{"formula": "the reaction CHCHCHCCCHO* → CCHCHCCCHO* + H* on Ir(211)", "xc": "harmonic transition-state theory on rev-vdW-DF2", "remark": "this method missed its lab check on barriers", "log10 of the forward rate constant in s⁻¹ (200 °C)": 8.4, "log10 of the forward rate constant in s⁻¹ (300 °C)": 9.3, "log10 of the forward rate constant in s⁻¹ (400 °C)": 9.9, "log10 of the backward rate constant in s⁻¹ (300 °C, per site at unit coverages)": 5.1}
{"formula": "the reaction Mo(PhEt)* → Mo* + PhEt* on Mo(110) precovered with 8.0 O per nm²", "case": "1.12 nm² cell, PhEt: ethylbenzene", "xc": "harmonic transition-state theory on optB88-vdW//rev-vdW-DF2", "remark": "the same calculation in rev-vdW-DF2 missed its lab check on clean surfaces' barriers; only an estimate, as no saddle converged", "log10 of the forward rate constant in s⁻¹ (200 °C)": -6.5, "log10 of the forward rate constant in s⁻¹ (300 °C)": -2.9, "log10 of the forward rate constant in s⁻¹ (400 °C)": -0.3}
{"formula": "CH₃OH* → CH₃O* + H* on the N-terminated ε-TaN(101̄1) surface", "xc": "harmonic transition-state theory on optB88-vdW//rev-vdW-DF2", "remark": "the same calculation in rev-vdW-DF2 missed its lab check on barriers", "log10 of the forward rate constant in s⁻¹ (200 °C)": 11.5, "log10 of the forward rate constant in s⁻¹ (300 °C)": 11.6, "log10 of the forward rate constant in s⁻¹ (400 °C)": 11.8, "log10 of the backward rate constant in s⁻¹ (300 °C, per site at unit coverages)": -4.6, "log10 of the reaction probability per collision from the gas (300 °C)": 0.0}
{"formula": "decomposition of surface-bound Al(CH₃O)(CH₃) to surface-bound Al(CH₃O) and CH₃ on aluminum-terminated Al₃Ta(110)", "xc": "harmonic transition-state theory on rev-vdW-DF2", "remark": "this method missed its lab check on barriers", "log10 of the forward rate constant in s⁻¹ (200 °C)": 1.5, "log10 of the forward rate constant in s⁻¹ (300 °C)": 3.4, "log10 of the forward rate constant in s⁻¹ (400 °C)": 4.6, "log10 of the backward rate constant in s⁻¹ (300 °C, per site at unit coverages)": 11.2}
{"formula": "N(CH₃)₂* + NH₃* -> HN(CH₃)₂* + NH₂* on Hf/N-terminated HfN (100)", "xc": "harmonic transition-state theory on rev-vdW-DF2", "remark": "this method missed its lab check on barriers; the program warned about an electronic state; a lower minimum lies just before the saddle", "log10 of the forward rate constant in s⁻¹ (200 °C, per site at unit coverages)": 10.0, "log10 of the forward rate constant in s⁻¹ (300 °C, per site at unit coverages)": 10.2, "log10 of the forward rate constant in s⁻¹ (400 °C, per site at unit coverages)": 10.3}
{"formula": "Rh(CH₃)(CO)₂* dissociation into Rh(CO)₂* and CH₃* on Rh(211)", "xc": "harmonic transition-state theory on r²SCAN+rVV10//rev-vdW-DF2", "remark": "the same calculation in rev-vdW-DF2 missed its lab check on barriers; the slab's lower magnetic state isn't used", "log10 of the forward rate constant in s⁻¹ (200 °C)": 12.6, "log10 of the forward rate constant in s⁻¹ (300 °C)": 12.7, "log10 of the forward rate constant in s⁻¹ (400 °C)": 12.7, "log10 of the backward rate constant in s⁻¹ (300 °C, per site at unit coverages)": 10.0}
{"formula": "the reaction Ru(PhEt)(chd)* → Ru(cyclo[C(CHCH3)CHCHCHCHCH])(chd)* + H* on Ru(0001) precovered with 7.5 NH per nm²", "case": "1.59 nm² cell, PhEt: ethylbenzene, chd: 1,3-cyclohexadiene", "xc": "harmonic transition-state theory on rev-vdW-DF2", "remark": "this method missed its lab check on clean surfaces' barriers; may be too fast, as any rise to the separated fragments isn't counted", "log10 of the forward rate constant in s⁻¹ (200 °C)": 8.9, "log10 of the forward rate constant in s⁻¹ (300 °C)": 9.5, "log10 of the forward rate constant in s⁻¹ (400 °C)": 10.0}
{"formula": "the reaction Al(C2H5)2(EtCp)* → Al(C2H5)2* + (EtCp)* on Al-terminated RuAl(100)", "xc": "harmonic transition-state theory on r²SCAN+rVV10//rev-vdW-DF2", "remark": "the same calculation in rev-vdW-DF2 missed its lab check on barriers; no saddle, and the path may rise further", "log10 of the forward rate constant in s⁻¹ (200 °C)": 11.0, "log10 of the forward rate constant in s⁻¹ (300 °C)": 11.3, "log10 of the forward rate constant in s⁻¹ (400 °C)": 11.5, "log10 of the backward rate constant in s⁻¹ (300 °C, per site at unit coverages)": 10.2, "log10 of the reaction probability per collision from the gas (300 °C)": 0.0}
{"formula": "the reaction Al(CH3)I2* → Al(CH3)I* + I* on Al-terminated θ-CuAl2(001)", "xc": "harmonic transition-state theory on optB88-vdW//rev-vdW-DF2", "remark": "the same calculation in rev-vdW-DF2 missed its lab check on barriers", "log10 of the forward rate constant in s⁻¹ (200 °C)": 10.5, "log10 of the forward rate constant in s⁻¹ (300 °C)": 10.9, "log10 of the forward rate constant in s⁻¹ (400 °C)": 11.2, "log10 of the backward rate constant in s⁻¹ (300 °C, per site at unit coverages)": 11.3, "log10 of the reaction probability per collision from the gas (300 °C)": 0.0}
{"formula": "step Al(CH₃)₂(ad) + [Ni(tmeda)Cl₂](ad) → Al(CH₃)₂Cl(ad) + [Ni(tmeda)Cl](ad) at the Al/Ni-terminated (110) face of NiAl", "case": "tmeda: tetramethylethylenediamine", "xc": "harmonic transition-state theory on rev-vdW-DF2", "remark": "this method missed its lab check on barriers; only an estimate, as no saddle converged; further bonds break past the saddle", "log10 of the forward rate constant in s⁻¹ (200 °C, per site at unit coverages)": 10.8, "log10 of the forward rate constant in s⁻¹ (300 °C, per site at unit coverages)": 10.9, "log10 of the forward rate constant in s⁻¹ (400 °C, per site at unit coverages)": 10.9, "log10 of the backward rate constant in s⁻¹ (300 °C, per site at unit coverages)": 2.2}
{"formula": "reaction SiH2Cl2* → SiHCl2* + H* on Ni/Si-terminated NiSi(111) precovered with 1.9 acac per nm²", "case": "1.54 nm² cell, acac: acetylacetonate", "xc": "harmonic transition-state theory on rev-vdW-DF2", "remark": "this method missed its lab check on clean surfaces' barriers", "log10 of the forward rate constant in s⁻¹ (200 °C)": 13.0, "log10 of the forward rate constant in s⁻¹ (300 °C)": 13.0, "log10 of the forward rate constant in s⁻¹ (400 °C)": 13.0, "log10 of the backward rate constant in s⁻¹ (300 °C, per site at unit coverages)": 4.5, "log10 of the reaction probability per collision from the gas (300 °C, if the layer doesn't block it)": -0.1}
{"formula": "decomposition of surface-bound Ta(CH₃)Cl₂ to surface-bound TaCl₂ and CH₃ on silicon-terminated TaSi₂(101̄2)", "xc": "harmonic transition-state theory on optB88-vdW//rev-vdW-DF2", "remark": "the same calculation in rev-vdW-DF2 missed its lab check on barriers; the surface itself rearranges", "log10 of the forward rate constant in s⁻¹ (200 °C)": 6.6, "log10 of the forward rate constant in s⁻¹ (300 °C)": 7.8, "log10 of the forward rate constant in s⁻¹ (400 °C)": 8.6}